Calculated properties

1. 4H-carborundum, $\mathrm{Mg_{i}}$ defect, 4H structure, charge state +2, defect density 1e20 cm^-3, orientationally averaged, electron-phonon scattering not included: r2SCAN + T-matrix and Boltzmann transport (remark: this method missed its lab check on dopants that give free carriers; the defect's scattering is probably a little low) LTC at 300 K with a 20 nm boundary MFP 23.6 W/m·K, LTC at 300 K with a 100 nm boundary MFP 53.6 W/m·K, LTC at 300 K with a 1000 nm boundary MFP 125 W/m·K